{"formula": "Rh4AgP12", "sg": "Im-3", "xc": "r2SCAN+rVV10", "cell volume per atom [Å³ per atom]": 15.3}